Simulation summary

Q: What does r2SCAN+rVV10 give for CaMgMo6S8 (space group P1)?
A: The shear modulus is 34 GPa and the E is 90 GPa.

Task: estimate the DFT (r2SCAN) result for RbSr2CmSn12O16 (space group P3).
Answer: shear modulus 19 GPa and E 48 GPa

Task: estimate the DFT (r2SCAN) result for CuHfRuNb7O21 (space group P1).
Answer: shear modulus 89 GPa and E 235 GPa

Q: What does DFT (r2SCAN) give for PbPrO (space group P4/nmm)?
A: The shear modulus is 28 GPa and the E is 72 GPa.

Q: What does DFT (r2SCAN) give for tricopper arsenide (Cu3As) (space group Pm-3m)?
A: The shear modulus is 40 GPa and the E is 109 GPa.

Task: estimate the DFT (r2SCAN) result for NdHoSiO4Te (space group Pbcm).
Answer: shear modulus 61 GPa and E 156 GPa

Task: estimate the DFT (r2SCAN) result for germanium difluoride (GeF2) (space group P2_12_12_1).
Answer: shear modulus 7 GPa and E 17 GPa

Q: What does DFT (r2SCAN) give for PdCuAl2 (space group Fm-3m)?
A: The shear modulus is 54 GPa and the E is 144 GPa.

Task: estimate the DFT (r2SCAN) result for Ag8MgAl7O16 (space group R-3m).
Answer: shear modulus 60 GPa and E 161 GPa

Task: estimate the r2SCAN+rVV10 result for tetragonal thallium indium ditelluride.
Answer: shear modulus 16 GPa and E 40 GPa

Task: estimate the r2SCAN+D4 result for Bi6MoO9Cl6 (space group P2_1/m).
Answer: shear modulus 34 GPa and E 85 GPa

Q: What does DFT (r2SCAN) give for KBa3Ir6O19 (space group R3)?
A: The shear modulus is 47 GPa and the E is 124 GPa.